Simulation summary

We ran HSE06 ΔSCF on r²SCAN+rVV10 geometries on a surface Zn atom (bonded to 3 F and O, and to Cl of the adsorbate; 1.3 Å below the adsorbate-free surface's top heavy atom) beside reacted TaCl5 (split into Cl4Ta (on F, O and Zn) and Cl (on Zn)) on wurtzite ZnO(10-10) bearing 11.9 F per nm² after fluorination (adsorbed at an areal density of 0.75/nm²) (remark: its lab check passed, but had no case like this; the surface is metastable, as it has a lower form; its calibration, in a metal, may not carry over; other products may be lower) and found that its Zn 2p3/2 binding energy (referenced to the vacuum level of the adsorbate-free surface, calibrated to one measured line) is 1028.76 eV.